First-principles data

copper dialuminide (CuAl2) (I4/mcm), I interstitial defect (I_i), most favorable site, I coordination: 8 Al + 4 Cu, host Al off-lattice
functional: DFT-r2SCAN
minimum I-Al distance: 2.56 Å
minimum I-Cu distance: 3.13 Å
I–vacancy distance (vacancy on the nearest ideal Al site): 1.81 Å